DFT results

| formula | space group | functional | result |
|---|---|---|---|
| Ca2IrSi3 | Fmmm, #69 | r2SCAN meta-GGA | field gradient Vzz (Ir) 37.5 ×10²¹ V/m²; field gradient's asymmetry (Ir) 0.01; quadrupole coupling size (Ir) 740 MHz; highest NQR line (Ir) 370 MHz |
| IrTe7Br7 | P-1, #2 | r²SCAN+rVV10 | field gradient Vzz (Ir) -3.69 ×10²¹ V/m²; field gradient's asymmetry (Ir) 0.15; quadrupole coupling size (Ir) 72.9 MHz; highest NQR line (Ir) 36.6 MHz |
| PtIrSe4 | P2/m, #10 | r²SCAN+rVV10 | field gradient Vzz (Ir) 11.4 ×10²¹ V/m²; field gradient's asymmetry (Ir) 0.02; quadrupole coupling size (Ir) 224 MHz; highest NQR line (Ir) 112 MHz |
| Y2Fe2Rh2IrB4 | Fmmm, #69 | r2SCAN meta-GGA | field gradient Vzz (Fe) 1.48 ×10²¹ V/m²; field gradient's asymmetry (Fe) 0.00 |
| NiPtAu | I4mm, #107 | r2SCAN meta-GGA | field gradient Vzz (Pt) 3.26 ×10²¹ V/m²; field gradient's asymmetry (Pt) 0.00 |
| La2RuIr3Ga4 | P-4m2, #115 | r2SCAN meta-GGA | field gradient Vzz (La) -1.29 ×10²¹ V/m²; field gradient's asymmetry (La) 0.55; quadrupole coupling size (La) 6.41 MHz; highest NQR line (La) 1.33 MHz |
| Rh6Pt | C2/m, #12 | r2SCAN meta-GGA | field gradient Vzz (Pt) -0.46 ×10²¹ V/m²; field gradient's asymmetry (Pt) 0.43 |
| Ca2IrCu | P4/mmm, #123 | r2SCAN meta-GGA | field gradient Vzz (Ir) 13.4 ×10²¹ V/m²; field gradient's asymmetry (Ir) 0.00 |
| Y2In | Pnma | r2SCAN meta-GGA | field gradient Vzz (In) -5.82 ×10²¹ V/m²; field gradient's asymmetry (In) 0.82; quadrupole coupling size (In) 109 MHz; highest NQR line (In) 17.1 MHz |
| RhPd6Pt12 | R-3, #148 | r2SCAN meta-GGA | field gradient Vzz (Rh) -0.55 ×10²¹ V/m² |
| CdIrCl6 | C2 | r²SCAN+rVV10 | field gradient Vzz (Ir) 11.4 ×10²¹ V/m²; field gradient's asymmetry (Ir) 0.02; quadrupole coupling size (Ir) 225 MHz; highest NQR line (Ir) 112 MHz |
| BaPtAgSn2 | P4/nmm | r2SCAN meta-GGA | field gradient Vzz (Ag) 0.05 ×10²¹ V/m²; field gradient's asymmetry (Ag) 0.00 |
| SrIrCuGa | R3m | r2SCAN meta-GGA | field gradient Vzz (Ir) 22.5 ×10²¹ V/m²; field gradient's asymmetry (Ir) 0.00 |
| YAuSi | P63/mmc | r2SCAN meta-GGA | field gradient Vzz (Au) 35.2 ×10²¹ V/m²; field gradient's asymmetry (Au) 0.00; quadrupole coupling size (Au) 465 MHz; highest NQR line (Au) 233 MHz |
| Ag2HgSI2 | Cmc21, #36 | r²SCAN+rVV10 | field gradient Vzz (Hg) -62.5 ×10²¹ V/m²; field gradient's asymmetry (Hg) 0.01; quadrupole coupling size (Hg) 585 MHz; highest NQR line (Hg) 293 MHz |
| simonite TlHgAs3S6 | - | r2SCAN meta-GGA | field gradient Vzz (Hg) -50.5 ×10²¹ V/m²; field gradient's asymmetry (Hg) 0.37; quadrupole coupling size (Hg) 473 MHz; highest NQR line (Hg) 242 MHz |